(100) PdAg₃ surface [I4/mmm, tetragonal], 6.2 Å thick film
functional: PET-OMAD-S (machine-learned potential)
surface energy: 1.30 J/m2

(11-20) hexagonal MoP surface, 6.4 Å thick film
functional: PBEsol
surface energy: 2.67 J/m2

SnGe2SeTe2 [P3m1], (11-20) surface, 4.2 Å film
functional: PET-OMat-S (machine-learned potential)
surface energy: 0.17 J/m2

In4GaAs5 [Imm2], (100) surface, 8.6 Å film
functional: RPBE
remark: doubtful: it includes the strain energy of another functional's geometry
surface energy: 0.35 J/m2

(001) beta-SbO₂ surface, 11.8 Å thick film
functional: SevenNet-l3i5 (machine-learned potential)
surface energy: 0.92 J/m2

(001) alpha-cristobalite-like CO₂ surface [P4₁2₁2, tetragonal], 4.2 Å thick film
functional: PBE
remark: doubtful: it includes the strain energy of another functional's geometry
surface energy: -0.40 J/m2

(010) orthorhombic PtSi surface, 5.5 Å thick film
functional: PBE
surface energy: 1.40 J/m2

(0001) Te surface [P3₁21, trigonal], 4.0 Å thick film
functional: LDA
surface energy: 0.67 J/m2

(110) rock-salt TiC surface, 9.2 Å thick film
functional: MACE-MPA-0 (machine-learned potential)
surface energy: 3.44 J/m2
expt.: TiC (Fm-3m): mean surface energy 1.19 J/m² (polycrystal)

CoPdSi2 [P21], (100) surface, 9.3 Å film
functional: PBE
surface energy: 0.84 J/m2

NbSiC2 [P63mc], (10-10) surface, 13.8 Å film
functional: LDA
surface energy: 1.70 J/m2

(110) PdNiZn₂ surface [Pmmm, orthorhombic], 4.3 Å thick film
functional: r2SCAN
remark: doubtful: it includes the strain energy of another functional's geometry
surface energy: 1.47 J/m2

(100) CaPd₂Ge₂ surface [I4/mmm, tetragonal], 4.4 Å thick film
functional: PBE
surface energy: 0.88 J/m2

CdCl2 [Pnnm], (001) surface, 5.8 Å film
functional: rSCAN
remark: doubtful: it includes the strain energy of another functional's geometry
surface energy: 0.40 J/m2

(100) TiNbO₄ surface [Cmmm, orthorhombic], 13.2 Å thick film
functional: PBEsol
surface energy: 0.74 J/m2

(100) Mg₂SnSiN₄ surface [I-4, tetragonal], 4.7 Å thick film
functional: PBEsol
surface energy: 1.61 J/m2

(110) L10 NiCu surface, 7.0 Å thick film
functional: r2SCAN
remark: doubtful: it includes the strain energy of another functional's geometry
surface energy: 2.14 J/m2

(001) MoSi2-type AlAu₂ surface, 4.4 Å thick film
functional: PET-OMAD-S (machine-learned potential)
surface energy: 1.28 J/m2

sinoite (Si₂N₂O), (010) surface, 5.5 Å thick film
functional: r²SCAN+D3(BJ)
remark: doubtful: it includes the strain energy of another functional's geometry
surface energy: 2.42 J/m2

GaAlPSb [R3m], (11-20) surface, 8.2 Å film
functional: PET-MAD-S 1.6 (machine-learned potential)
surface energy: 0.69 J/m2

(010) ordered Hf₀.₅Ti₀.₅Si surface [P2₁/m, monoclinic], 9.3 Å thick film
functional: MACE-MPA-0 (machine-learned potential)
surface energy: 1.86 J/m2

(110) Li₂ClF surface [P4/mmm, tetragonal], 11.8 Å thick film
functional: r2SCAN
surface energy: -0.08 J/m2

wurtzite ZnTe [P63mc], (11-20) surface, 4.4 Å film
functional: PBEsol
remark: doubtful: it includes the strain energy of another functional's geometry
surface energy: 0.26 J/m2
expt.: ZnTe (F-43m): surface energy 0.56 J/m² ((110) face, fracture energy, fracture experiments)

(110) zinc-blende GaAs surface, 12.1 Å thick film
functional: SCAN
remark: doubtful: it includes the strain energy of another functional's geometry
surface energy: 0.73 J/m2
expt.: surface energy 0.76 J/m² ((110) face, fracture surface energy)

(100) ordered CdS₀.₆Se₀.₄ surface [I-4m2, tetragonal], 6.3 Å thick film
functional: r2SCAN
surface energy: 0.45 J/m2

CoCu5 [P2/m], (001) surface, 6.2 Å film
functional: MEAM (force field)
surface energy: 1.20 J/m2

ScInN2 [P4/mmm], (110) surface, 9.1 Å film
functional: rev-vdW-DF2
remark: doubtful: it includes the strain energy of another functional's geometry
surface energy: 1.12 J/m2

(11-20) HgCd₂ZnO₄ surface [P3m1, trigonal], 5.2 Å thick film
functional: PBEsol
surface energy: 0.60 J/m2

(001) SnS₂ surface [Fd-3m, cubic], 10.3 Å thick film
functional: PBEsol
surface energy: 0.39 J/m2

(11-20) AlBN₂ surface [P3m1, trigonal], 4.3 Å thick film
functional: LDA
remark: doubtful: it includes the strain energy of another functional's geometry
surface energy: 1.84 J/m2

Fe2Co5 [C2/m], (100) surface, 11.8 Å film
functional: r2SCAN
remark: doubtful: it includes the strain energy of another functional's geometry
surface energy: 2.77 J/m2

(111) antifluorite Mg₂Pb surface, 15.9 Å thick film
functional: PBE
surface energy: 0.38 J/m2